Ca⁺ production in the gas phase through e⁻ + CaCl → Ca⁺ + Cl + 2e⁻ | B2GP-PLYP-D3(BJ)//ωB97X-D3(BJ) (remark: not checked against measurements) | thermochemical onset at 0 K 10.14 eV